crystal, case, method, remark, "d_TS(Al-I), breaking bond [Å]", "imaginary frequency of the transition state (magnitude, rigid slab) [cm⁻¹]", "q_ads(TS), net Bader charge [e]", ZPE correction to the forward barrier [eV]
the reaction AlI3* → AlI2* + I* on Al/Sc-terminated Al3Sc(111) precovered with 4.3 N(CH3)2 per nm², 1.16 nm² cell, rev-vdW-DF2, "the layer rearranges into a higher form than its reference, and a lower one may exist", 4.28, 16, -0.92, -0.02